Computed values

At the DFT-HSE06 level, the scandium–zirconium complex (Sc_Hf–Zr_Hf) in baddeleyite-type hafnium(IV) oxide (charge 0, spin 1/2, about C1 symmetry, nucleus: Sc with 7 O at 2.06 to 2.33 Å, part of the defect, 2.19 Å from the atom with the most spin) (remark: transition-metal guests' couplings missed their lab check) shows a ⁴⁵Sc isotropic hfc constant of -11.7 MHz and a b(⁴⁵Sc) (where A∥ = a + 2b) of -0.29 MHz.